Simulation summary

Y$_{2}$PtTe (R$\bar{3}$m)
functional: GGA-PBEsol
lowest ω$_{opt}$(Γ) (< 0 if imaginary): 92.89 1/cm
phonon-limited basal-plane resistivity at 300 K: 60.21 μΩ cm
phonon-induced electrical resistivity in the c direction at 300 K: 47.00 μΩ cm
λ$_{e}$-ph: 0.488
mean free path of electrons at 300 K: 5.044 nm

BeZnSe$_{2}$ (I$\bar{4}$2d)
functional: HSE
ΔE$_{f}$: -0.89 eV/atom

PtGe$_{3}$S$_{4}$Se$_{2}$Te$_{2}$ (P1)
functional: rVV10
ΔE$_{f}$: -0.20 eV/atom

HfZrCo$_{2}$Zn (Imm2), uniaxial strain ε = +1.5% along [010]
functional: MACE-MPA-0 (machine-learned potential)
strain energy per atom: 1.604 meV per atom
σ$_{uniaxial}$ (tensile > 0): 2.147 GPa

Cr$_{2}$WRh$_{9}$ (P$\bar{3}$m1)
functional: GGA-PBEsol
net magnetization: 0.24 μB/atom

Pb$_{4}$Ge$_{3}$Sn (R3m)
functional: r²SCAN
ΔE$_{f}$: 0.19 eV/atom

Tl$_{2}$H$_{2}$I$_{3}$Br (Fmm2)
functional: r²SCAN
lowest ω$_{opt}$(Γ) (< 0 if imaginary): 19.28 1/cm

RbLiCdS$_{2}$ (P3m1)
functional: r²SCAN
ΔE$_{f}$: -1.22 eV/atom

K$_{2}$MgI$_{4}$ (I4/mmm)
functional: GGA-PBEsol
remark: doubtful: two programs disagree under PBEsol
harmonic average of the effective mass of holes over crystal directions: 1.177 m₀
ν$_{VRH}$: 0.325
aggregate shear-wave velocity V$_{S}$: 1.282 km/s
θ$_{D}$ from the mean sound velocity: 124.2 K

InAlGe$_{2}$ (P4/mmm)
functional: rev-vdW-DF2
remark: doubtful
near-Fermi-level density of states (DOS, window half-width ≈ 0.2 eV): 0.397 states/eV per atom
mean magnitude of the group velocity on the Fermi surface: 10.23 10⁵ m/s

Ag$_{2}$Cu$_{3}$ (R$\bar{3}$m)
functional: HSE
theoretical energy gap: 0.00 eV

Mg2CdHgSe4 (I-4)
functional: GLLB-SC
theoretical energy gap: 2.40 eV

Ag2CdPbO4 (I-42m)
functional: r²SCAN
near-Fermi-level density of states (DOS, window half-width ≈ 0.4 eV): 0.424 states/eV per atom

CaMgAgAuZn (C222$_{1}$)
functional: WC
remark: doubtful: it includes the strain energy of another functional's geometry
ΔE$_{f}$: -0.41 eV/atom

TaMo$_{5}$ (Cmmm)
functional: optPBE-vdW
near-Fermi-level density of states (DOS, window half-width ≈ 0.2 eV): 0.532 states/eV per atom

NiAgCu$_{3}$ (R3m)
functional: r²SCAN
remark: without LO-TO splitting
highest optical phonon frequency at Γ: 262 1/cm

CdZn$_{3}$Te$_{4}$ (R3m), uniaxial ε_[11$\bar{2}$0] = +4.5%, ε$_{⊥}$ = 0
functional: SevenNet-l3i5 (machine-learned potential)
strain energy per atom: 12.64 meV per atom
σ$_{uniaxial}$ (tensile > 0): 2.787 GPa

Ag2CdGeTe2Se2 (C2), -0.75% biaxial strain in the (100) plane
functional: HSE12
theoretical energy gap: 1.01 eV

WMoRh$_{2}$ (P4/mmm)
functional: PET-OMat-S (machine-learned potential)
c$_{44}$: 176.7 GPa
ν$_{VRH}$: 0.278
v$_{L}$ (polycrystal): 5.809 km/s
aggregate shear-wave velocity V$_{S}$: 3.222 km/s
θ$_{D}$ from the mean sound velocity: 434.8 K

Ru$_{2}$PtCuAl$_{2}$ (C2)
functional: PET-OMat-S (machine-learned potential)
lowest ω$_{opt}$(Γ) (< 0 if imaginary): 86.60 1/cm

1T-platinum(IV) selenide, uniaxial strain ε = +1% along [11$\bar{2}$0]
functional: LAK
near-Fermi-level density of states (DOS, window half-width ≈ 0.2 eV): 0.102 states/eV per atom

ordered Hf0.5Ti0.5CoW (Imm2)
functional: HSE
theoretical energy gap: 0.00 eV

InGeSb (P213), on the lattice of AuGeSb
functional: HISS
theoretical energy gap: 0.00 eV

AgAlSiTe4 (I-4)
functional: DFT-LDA
cell volume per atom: 28.5 Å^3/atom